{"compound": "TiTaC2", "space_group": "No. 166", "method": "PET-MAD-S 1.6 (machine-learned potential)", "atomic volume [Å3/atom]": 11}